compound  space group  method  bulk modulus B [GPa]
Bi3 In5 Sn1 Te1  P1  PBEsol  35